Computed values

At the ωB97M-V//r²SCAN+rVV10 level, the reaction SiH4(g) + Cl* → SiH3* + HCl(g) (exchange with a surface group; the two bonds swap partners) at a surface Ge atom on chlorine-passivated germanium (001) surface with 2×1 periodicity (2.56 nm² cell) (remark: not checked against measurements) shows an activation energy from the adsorbed state of 1.66 eV, a relative energy of the transition state (zero = separated reactants) of 1.48 eV, a reverse reaction barrier relative to the adsorbed product state of 1.55 eV and an overall activation energy, largest rise from any state to a later one, with desorption included of 1.66 eV.
According to HSE06-D3(BJ)//r²SCAN+rVV10, the reaction SiH3CH3(g) → SiH2CH3* + H* (dissociative adsorption) at the two atoms of one dimer (bare Si and bare Si) on clean Si(001)-(2×1) with a single subsurface Ge dopant atom just under the site (2.36 nm² cell) (remark: r2SCAN+rVV10 missed its lab check on barriers) has an activation energy from the adsorbed state of 0.39 eV, a relative energy of the transition state (zero = separated reactants) of -0.36 eV, a reverse barrier of 2.07 eV and a ΔE‡_overall, largest rise from any state to a subsequent one of 0.39 eV.
According to HSE06-D3(BJ)//r²SCAN+rVV10 with a ωB97M-V cluster correction, the etch step (*O)(*Si)(*SiCl)SiCl + Cl2(g) → (*O)(*Si)SiCl2 + *SiCl2 (Cl2 breaking the Si-Si dimer bond; O inserted in one of its back bonds) on Cl-terminated Si(100)-(2×1) (one Cl per dimer atom) (1.18 nm² cell) (remark: r2SCAN+rVV10 missed its lab check on barriers; a lower path may exist) has an activation energy from the adsorbed state of 1.02 eV, a transition state energy E_TS referenced to the free reactants of 0.83 eV and an effective activation energy E_a,eff (greatest rise from any state to any later state) of 1.02 eV.
According to HSE06-D3(BJ)//r²SCAN+rVV10 with a ωB97M-V cluster correction, the etch step (*O)2SiF2 + H2O(g) → (*O)SiF2(OH) + *OH (H2O breaking the Si-O back bond; once the site has reacted with 1 HF) on F/α-cristobalite SiO₂(101) at a coverage of 4.9 nm⁻² (1.63 nm² cell) (remark: r2SCAN+rVV10 missed its lab check on barriers; a lower path may exist) has an activation energy from the adsorbed state of 1.23 eV, a transition state energy E_TS referenced to the free reactants of 1.00 eV, a reverse barrier of 0.99 eV and an effective activation energy E_a,eff (greatest rise from any state to any later state) of 1.23 eV.
According to HSE06-D3(BJ)//r²SCAN+rVV10, the etch step (*N)2(*NH)Si(OH) + HF(g) → (*N)(*NH)SiF(OH) + *NH (HF breaking the Si-N back bond (to *N)) on (0001) surface of β-Si₃N₄ terminated by OH (6.0 nm⁻²) and NH (6.0 nm⁻²) (1.50 nm² cell) (remark: r2SCAN+rVV10 missed its lab check on barriers; the surface is metastable, as it has a lower form) has an activation energy from the adsorbed state of 1.31 eV, a transition state energy E_TS referenced to the free reactants of 0.84 eV and a reverse barrier of 0.78 eV.
At the RPBE//r²SCAN+rVV10 level, the reaction O-Hf(NMe2)3* → O-Hf(NMe2)(NMeCH2)* + HNMe2 (hydrogen transfer between ligands; following O-H* + Hf(NMe2)4 → O-Hf(NMe2)3* + HNMe2; the grafted Hf is bonded to two O of the surface) on m-HfO₂(1̄11) surface with mixed hydroxylation, 2.3 bridging and 2.3 terminal OH per nm² (1.31 nm² cell) (remark: not checked against measurements) shows an activation barrier of 1.56 eV, a reverse reaction barrier relative to the adsorbed product state of 0.54 eV and an overall activation energy, largest rise from any state to a later one, with desorption included of 1.56 eV.
According to rev-vdW-DF2 on r²SCAN+rVV10 geometries, the reaction Si-O + NH3 → Si-NH2 + H-O of one molecule with one Si-O bond in amorphous SiOCN with 11% H (modelled as Si40O40N18C10H14) (at the bond with the lowest transition state found) (remark: barely checked against measurements; the glass is a bond-switching model; probably about 0.2 eV too low, to judge by coupled cluster on molecules) has a ΔE‡ relative to the molecule's lowest minimum beside the bond of 0.80 eV.
At the HSE06-D3(BJ)//r²SCAN+rVV10 level, the ligand transfer F* + CCl4 → Cl* + CFCl3, which hands Cl to a top Ga atom (originally bonded to 3 F and 2 O) on β-Ga₂O₃(010) slab with a fluorinated surface holding 11.6 F per nm² (1.37 nm² cell) (remark: r2SCAN+rVV10 missed its lab check on barriers; the saddle may be that of another motion; the surface is metastable, as it has a lower form) shows an activation energy from the adsorbed state of 0.59 eV, an apparent activation barrier relative to the separated reactants of 0.00 eV and an activation energy of the reverse reaction, measured from the adsorbed products of 0.56 eV.
At the r²SCAN+rVV10 level, the reaction C5H7O2* + H* → Hacac at a full inhibitor layer of acetylacetone (enol) (bound by Hacac + OH* → C5H7O2* + H2O; 2.8 per nm²) on wurtzite CoO(0001) with 5.7 bridging OH per nm² (a model of cobalt's native oxide) (1.40 nm² cell) (remark: this method missed its lab check on layers' densities and losses) shows an activation energy of 1.91 eV, an E_rxn, adsorbed final state of 1.57 eV, a reaction energy to the separated products of 2.94 eV and a gaseous product desorption energy of 1.37 eV.
At the rev-vdW-DF2 on r²SCAN+rVV10 geometries level, the reaction Al-O + NH3 → Al-NH2 + H-O of one molecule with one Al-O bond in Al₂O₃ in the amorphous state (at one 1.77 Å bond picked as typical, with the attacked Al bonded to 4 O, and the leaving O to 3 Al at angles of 115° and 118° to the bond) (remark: barely checked against measurements; a learned potential made the glass; other bonds change too; probably about 0.2 eV too low, to judge by coupled cluster on molecules; the search is unsure in glasses with a metal; includes the molecule's move from another atom, where it may react more easily; the attacked bond doesn't fully break; a higher saddle may lie on the way) shows a ΔE‡ relative to the molecule's lowest minimum beside the bond of 1.38 eV.
According to rev-vdW-DF2//r²SCAN+rVV10, the reaction O-H* + Si(nPr)(OMe)3 → O-Si(nPr)(OMe)2* + MeOH (Si(nPr)(OMe)3 = trimethoxy(propyl)silane) on O-terminated TiN(111) with 1 ML O on the sites of the next N layer and H on 1/3 of the O atoms (0.93 nm² cell) (remark: r2SCAN+rVV10 missed its lab check on barriers; includes a surface proton's move) has an activation barrier from the adsorbed state of 0.98 eV.
According to r²SCAN+rVV10, the reaction C4H9S* → C4H8 + SH* at a full inhibitor layer of butanethiol (bound by BuSH → C4H9S* + ½ H2; 5.7 per nm²) on bare Ru(0001) surface (1.57 nm² cell) (remark: this method missed its lab check on layers' densities and losses; a lower path may exist) has an activation energy of 1.74 eV.
At the optB88-vdW//r²SCAN+rVV10 level, the reaction SiMe3(NMe2) → C5H14NSi* + H* (by C-H scission; SiMe3(NMe2) = (dimethylamino)trimethylsilane) on bare NiSi(010), in the setting Pnma, whose b is the shortest axis (1.13 nm² cell) (remark: r2SCAN+rVV10 missed its lab check on barriers; the slab has a lower form) shows an activation barrier from the adsorbed state of 1.17 eV and a ΔE_TS (vs. separated reactants) of -0.16 eV.
At the optB88-vdW//r²SCAN+rVV10 level, the reaction HfCl4 → HfCl3* + Cl* on amorphous InGaZnO4 with 6.9 OH per nm² (1.16 nm² cell) (remark: r2SCAN+rVV10 missed its lab check on barriers; a lower path may exist; an unconfirmed saddle; includes a rearrangement of the surface; one patch of a glass that a learned potential made; other bonds change too; the adsorbed molecule has a nearly broken bond; the slab has a lower form) shows an activation barrier from the adsorbed state of 1.39 eV.
According to ωB97M-V//r²SCAN+rVV10, the reaction PH3(g) → PH2* + H* (dissociative adsorption; PH2 goes to the Si atom and H to the C atom) at an atom of a step's edge and a top atom bonded to it (bare Si and bare C) on otherwise hydrogen-terminated 4H-SiC(0001̄) surface with steps one bilayer high (2.62 nm² cell) (remark: r2SCAN+rVV10 missed its lab check on barriers) has an activation energy from the adsorbed state of 0.77 eV, a relative energy of the transition state (zero = separated reactants) of -0.02 eV and a reverse barrier of 2.96 eV.